According to HSE06 hybrid DFT, wurtzite Al0.75Sc0.25N with Zn on 8.33% of the cation sites and O on 8.33% of the anion sites (stress-free, one quasi-random Al32Sc12Zn4N44O4 cell) (remark: not checked against measurements) has an a-axis lattice parameter of 3.230 Å and a lattice constant c of 5.016 Å.